VHfTaC3 (vanadium hafnium tantalum carbide) in #107 / HSE03 / density of states N(E) averaged over approximately EF ± 0.2 eV: 0.412 states/eV per atom
MgZn2S3 (magnesium zinc sulfide) in #119 / LDA / calculated largest energy gap near the Fermi level: 2.225 eV / calculated electronic gap between occupied and empty levels: 2.225 eV
Pt2CuZn intermetallic in #166, (11-20) surface, 6.9 Å thick film / PBEsol / density of states N(E) averaged over approximately EF ± 0.2 eV: 0.660 states/eV per atom
Ag5Al intermetallic in #8 / HSE06 / density of states N(E) averaged over approximately EF ± 0.4 eV: 0.220 states/eV per atom
Zr2N2O in C2/m, (100) surface, 9.5 Å film / HSE06 / conduction band minimum below the vacuum level: 2.29 eV
GeSi3C in #160 / r²SCAN / density of states N(E) averaged over approximately EF ± 0.4 eV: 0.089 states/eV per atom
PuP in Fm-3m / LDA / density of states N(E) averaged over approximately EF ± 0.4 eV: 2.926 states/eV per atom / spin polarization P close to the Fermi level: 92.37 % / maximum site-projected spin moment: 4.413 Bohr magnetons; vs experiment: ordered moment = 0.71 μB (for Pu)
MgCd2ZnO4 (magnesium cadmium zinc oxide) in #12, (010) surface, 7.9 Å thick film / HSE06 / conduction band minimum below the vacuum level: 4.19 eV